{"formula": "CH3O adsorbed on Ir(211) precovered with 12.8 F per nm²", "case": "1.09 nm² cell", "xc": "RPBE//rev-vdW-DF2", "remark": "the same calculation in rev-vdW-DF2 missed its lab check on clean surfaces; the layer rearranges into a higher form than its reference, and a lower one may exist", "formation energy (against CH4(g), H2O(g) and H2(g)) [eV]": 2.05, "change in adsorption energy from the clean surface (positive if weaker) [eV]": 1.07}